rev-vdW-DF2 gives Ge$_{2}$Bi$_{2}$Te$_{5}$ in R3m (+1% biaxial strain parallel to (0001), zero out-of-plane strain) an E$_{strain}$ of 1.552 meV/atom and an average in-plane stress (σ$_{xx}$ + σ$_{yy}$)/2 (tensile > 0) of 0.838 GPa. vdW-DF-cx gives Li$_{3}$SbO$_{4}$ in I4/mmm (+2.4% biaxial strain parallel to (001), zero out-of-plane strain) an E$_{strain}$ of 9.950 meV/atom and an average in-plane stress (σ$_{xx}$ + σ$_{yy}$)/2 (tensile > 0) of 6.522 GPa. PET-MAD-S 1.6 (machine-learned potential) gives HfWN in Cm (+1.12% shear strain between [100] and [001]) an E$_{strain}$ of 0.660 meV/atom and a shearing stress of 1.453 GPa.